Simulation summary

* Lu2Se3 (space group Fddd): r²SCAN+rVV10 density 7.35 g/cm³, energy above competing phases -129 meV/atom, cohesive energy 5.55 eV/atom
* MgBr2 (space group P-3m1): r²SCAN+rVV10 energy of formation -1.71 eV/atom; vs measured: formation enthalpy -524 kJ/mol (298 K)
* Ca3Sb4O12F2 (space group R-3m): r²SCAN density 5.05 g/cm³, energy above competing phases -5 meV/atom, cohesive energy 4.87 eV/atom
* Ca2IrGaC6 (space group P-6m2): r²SCAN energy above competing phases -28 meV/atom
* HfZrSe (space group P4/nmm): r²SCAN+rVV10 volume 20.8 Å³/atom
* Rb2Cd2O3 (space group C2/m): r²SCAN+rVV10 density 5.36 g/cm³, energy above competing phases 22 meV/atom, cohesive energy 3.12 eV/atom
* RaAgAs (space group P4/nmm): r²SCAN+rVV10 energy of formation -0.71 eV/atom
* Mg2SnSe4 (space group I-4): HSE06+D3 calculated band gap 2.43 eV
* BaIn2Te4 (space group P4/nbm), (100)-oriented surface: r²SCAN+rVV10 surface energy 0.32 J/m2
* KRh2Pb2 (space group I4/mmm): GGA-PBE net moment 0.00 μB/atom
* LaNiZn4 (space group P-6m2), (11-20) surface, no spin: r²SCAN surface energy 1.17 J/m2
* B2 ScZn, (110)-oriented surface: GGA-PBE surface energy 1.29 J/m2
* Zr2AsS2 (space group R-3m), (0001)-oriented surface: r²SCAN+rVV10 work function 5.33 eV
* Cu3TaTe2Se2 (space group P3m1): HSE06+D3 volume 19.8 Å³/atom
* Na2GeS3 (space group C2/m): r²SCAN volume 19.5 Å³/atom
* CaRu6SiP3 (space group P-6m2), (10-11) surface: PET-MAD transition-state energy for splitting N2 by a learned potential, which relaxed the structures 0.00 eV, adsorption energy of whole N2 by a learned potential, which relaxed the structures -1.25 eV, energy of N2's fragments side by side by a learned potential, which relaxed the structures -1.01 eV